Task: estimate the PBEsol (partly with r2SCAN force constants) + T-matrix and Boltzmann transport result for an As-for-N substitution in AlN (uncharged defects at 1E20/cm3, mean over crystal directions) (remark: the same calculation in r2SCAN missed its lab check).
Answer: κL (300 K, boundary MFP 20 nm) 26.6 W m⁻¹ K⁻¹, κL (300 K, boundary MFP 100 nm) 51.9 W m⁻¹ K⁻¹ and κL (300 K, boundary MFP 1000 nm) 79.4 W m⁻¹ K⁻¹